crystal	symmetry	system	theory	remark	result
Ga8SbAs7	No. 115	distant dopant pair	PBE+D3(BJ)	-	calculated gap between filled and empty levels 0.000 eV
GaIn3As4	No. 160	aluminum incorporated on the gallium sublattice, 1 out of 4	r²SCAN	-	calculated gap between filled and empty levels 0.138 eV
AlGa4As5	No. 160	neutral missing arsenic atom (site 2 of 5), periodic cell with 30 atoms	MS2	-	calculated gap between filled and empty levels 0.000 eV
Al2GaIn2Sb5	No. 8	neutral missing antimony atom (next to 1 Al and 3 Ga), periodic cell with 30 atoms	LDA	-	calculated gap between filled and empty levels 0.000 eV
AlGaNP	No. 160	germanium incorporated on the aluminum sublattice, 1 out of 7	r²SCAN+D3(BJ)	-	calculated gap between filled and empty levels 0.000 eV
wurtzite cadmium telluride	-	bismuth incorporated on the tellurium sublattice, -3% equibiaxial strain parallel to (0001), Bi doping level 25%	revPBE	-	calculated gap between filled and empty levels 0.000 eV
ZnCdO2	No. 156	copper incorporated on the zinc sublattice, (0001) biaxial strain ε∥ = -0.75% (ordered-cell indexing), 1 of 9 sublattice sites	GGA-PBEsol	-	calculated gap between filled and empty levels 0.000 eV
SnGeO4	No. 30	neutral missing tin atom, periodic cell with 24 atoms	PBE+D3	-	calculated gap between filled and empty levels 0.000 eV
InSbSe2Te	-	Sn substituting for Sb in a sheet, 25% Sn	PBE+D3	doubtful: the moment doesn't fit the electron count, so bands are partly filled on this k-mesh	calculated gap between filled and empty levels 0.000 eV
SbI3Cl8	No. 2	oxygen incorporated on the chlorine sublattice (site 2 of 4), 1 out of 24	HSE06@PBE	-	calculated gap between filled and empty levels 1.178 eV; net spin moment of the cell 1 μB; largest spin moment on one atom 0.254 μB
AlGaInAs3	No. 156	neutral missing arsenic atom (next to 3 Al and 1 In), periodic cell with 24 atoms	HSE	doubtful: the step to a band edge, which was taken from another method's bands, may not hold here	calculated gap between filled and empty levels 0.000 eV
GeSiO4	No. 20	nitrogen incorporated on the oxygen sublattice (site 1 of 2), 6.25% N doping	HSE06@PBE	-	calculated gap between filled and empty levels 3.047 eV; net spin moment of the cell 1 μB; largest spin moment on one atom 0.297 μB
PbGe3O8	No. 71	antimony incorporated on the germanium sublattice (site 2 of 2), 1 out of 6	WC	-	calculated gap between filled and empty levels 0.000 eV
BiSbTe2	No. 156	molybdenum incorporated on the antimony sublattice (site 3 of 3), 1 out of 9	PBE+D3(BJ)	-	calculated gap between filled and empty levels 0.000 eV
MoSTe	No. 164	bismuth incorporated on the tellurium sublattice, 1 out of 8	PW91	-	calculated gap between filled and empty levels 0.000 eV
AlGaIn2Sb4	No. 25	germanium incorporated on the gallium sublattice, 1 out of 4	GGA-PBEsol	-	calculated gap between filled and empty levels 0.000 eV